First-principles data

crystal	symmetry	case	method	remark	result
InSiAsO6	P312	-	DD-r2SCANH with spin-orbit coupling	-	theoretical band gap 6.14 eV
TaScCd2O6	P-31c, No. 163	-	HSEsol	-	theoretical direct gap E_g^dir 4.47 eV; D_calc 7.36 g/cm^3; decomposition energy ΔE_d (compound minus competing phases) 50 meV per atom
TlBa2F7	R-3	-	HSE06	-	theoretical direct gap E_g^dir 4.80 eV
Be4CoSi	F-43m, No. 216	(110) surface	RPBE	on (110), with the saddle 0.43 eV below the gas	RPBE energy barrier for dissociative chemisorption of H2O(g) 0.00 eV